Compound & System & Theory & Remark & F-Ti ICOHP (avg.), added F attached to 2 Ti [eV] & Average F–Ti ICOBI of added F atoms coordinated to 2 Ti \\
\hline
hydroxylated anatase TiO2(001) with 4.7 terminal OH/nm² after adsorption of 6.2 HF/nm² & 1.28 nm² supercell & r2SCAN+rVV10 & a rebuilt layer, which a real surface needn't reach; from a provisional projection & -3.27 & 0.37 \\